Formula, Space group, Method, Remark, Highest zone-center phonon frequency [cm-1]
monoclinic As4OSe4Te, "Cm, No. 8", MACE-MPA-0+D3(BJ) (machine-learned potential), without LO-TO splitting, 561
PtWO4, P2/c, PET-OMat-S (machine-learned potential), without LO-TO splitting, 692
Fe3Si, Fm-3m, DFT-PBEsol, without LO-TO splitting, 352
orthorhombic PdNi2, "Immm, No. 71", SevenNet-l3i5 (machine-learned potential), without LO-TO splitting, 215